Computed values

3R-CaSi₂(101̄1) in R3̄m, thickness t = 16.1 Å / PBEsol / density of electronic states g(E) within roughly 0.2 eV on either side of the Fermi level: 0.349 states/eV per atom
CrB₄(110) in Immm, thickness t = 4.8 Å / r2SCAN+rVV10 (remark: doubtful) / density of electronic states g(E) within roughly 0.2 eV on either side of the Fermi level: 0.490 states/eV per atom
TiSnSSe₃ in Pm, two-dimensional (2D) nanosheet, layer number N = 1 / r2SCAN+D3(BJ) / density of electronic states g(E) within roughly 0.2 eV on either side of the Fermi level: 0.174 states/eV per atom
YAlSi(110) in Cmcm, thickness t = 14.8 Å / PBEsol / density of electronic states g(E) within roughly 0.2 eV on either side of the Fermi level: 0.456 states/eV per atom